First-principles data

At the HSE06 level, NbRuCo2 [P4/mmm, No. 123] (lattice fixed to that of VRuCo2) shows a calculated energy band gap of 0.00 eV.
At the HSE06 level, Au3Si [I4/mcm, No. 140] (lattice fixed to that of Ir3Si) shows a calculated energy band gap of 0.00 eV.
According to HISS, CsScS2 [P63/mmc] (-4.5% uniaxial strain along [1-100], other dimensions held) has a calculated energy band gap of 2.77 eV.
At the DD-RSH-CAM level, Li2H4O2BrI [Pmm2, No. 25] (uniaxial strain ∥ [001]: +1%, transverse dimensions constant) shows a calculated energy band gap of 6.43 eV.
According to DD-r2SCANH, Sr2NF [R-3m] (on the lattice of Ba2NF) has a calculated energy band gap of 2.63 eV.
According to HSE06, In4N2PSb [P3m1, No. 156] (-3% equibiaxial strain in (0001), other strain components zero) has a calculated energy band gap of 0.00 eV.
According to r2SCAN+D3(BJ), ZrMoS4 [Pm, No. 6] (ε_biax = -1.5% in the (001) plane) has a calculated energy band gap of 0.00 eV.
At the SCAN level, Ni4In5Sn3 [P-43m, No. 215] shows a calculated energy band gap of 0.00 eV.